DFT results

| Compound | Space group | Case | Theory | Result |
|---|---|---|---|---|
| CrTa2C3 | Immm, orthorhombic | ε_biax = +2% in the (001) plane | PBE | electronic density of states near the Fermi level (within about 0.2 eV) 0.272 states/eV per atom; degree of spin polarisation around E_F -0.65 %; maximum local spin moment 2.487 μ_B |
| MoIn2O6 | P4_2/mnm, tetragonal | constrained to the Ga2MoO6 lattice | HSE06 | calculated smallest direct gap 2.841 eV |